DFT results

Ca3Zn2 (Immm) by DFT (r2SCAN) => interband ε2 (0.5 eV) 56, interband ε2 (0.75 eV) 39, interband ε2 (1 eV) 35, interband ε2 (1.25 eV) 24, interband ε2 (1.5 eV) 16, interband ε2 (2 eV) 8.2